We ran r²SCAN+rVV10 on a vacuum-separated ZrO2 (111) slab containing 3 cation layers and constructed from the monoclinic structure (space group P21/c) (uncovered surfaces) (remark: this method missed its lab check) and found that its expansion (+) or contraction (−) of the 1–2 cation layer spacing relative to bulk (numbering starts at the outermost layer, both faces averaged) is -0.3 %. We ran r²SCAN+rVV10 on a free-standing (010) film of 8 cation layers cut from polar orthorhombic (Pca21) Hf0.5Zr0.5O2 (polar axis c, Hf and Zr in alternate planes, with 2 × (O replaced by 2 F) on each face per 27 Å² cell) (remark: not checked against measurements) and found that its expansion (+) or contraction (−) of the 1–2 cation layer spacing relative to bulk (numbering starts at the outermost layer, both faces averaged) is 9.0 %, its expansion (+) or contraction (−) of the 2–3 cation layer spacing relative to bulk (numbering starts at the outermost layer, both faces averaged) is -1.4 %, its expansion (+) or contraction (−) of the 3–4 cation layer spacing relative to bulk (numbering starts at the outermost layer, both faces averaged) is 1.3 % and its expansion (+) or contraction (−) of the 4–5 cation layer spacing relative to bulk (numbering starts at the outermost layer, both faces averaged) is -0.2 %. We ran r²SCAN+rVV10 on a vacuum-separated HfO2 (011) slab containing 8 cation layers and constructed from the monoclinic structure (space group P21/c) (HF adsorbed on both faces, 3 per 37 Å² on each) (remark: not checked against measurements) and found that its expansion (+) or contraction (−) of the 1–2 cation layer spacing relative to bulk (numbering starts at the outermost layer, both faces averaged) is 4.2 %, its expansion (+) or contraction (−) of the 2–3 cation layer spacing relative to bulk (numbering starts at the outermost layer, both faces averaged) is -1.5 %, its expansion (+) or contraction (−) of the 3–4 cation layer spacing relative to bulk (numbering starts at the outermost layer, both faces averaged) is 2.6 % and its expansion (+) or contraction (−) of the 4–5 cation layer spacing relative to bulk (numbering starts at the outermost layer, both faces averaged) is -0.8 %.